With rev-vdW-DF2, we obtain for Ru(dmpd)2 adsorbed on Ru(0001) precovered with 10.1 H per nm² (1.59 nm² cell, dmpd: 2,4-dimethylpentadienyl) (remark: the search may have missed a lower arrangement of the layer) a minimum bond length from adsorbed-species carbon to surface ruthenium of 2.21 Å, a maximum C–C bond distance in the adsorbate of 1.52 Å and a longest ruthenium-carbon bond length in the adsorbate of 2.21 Å.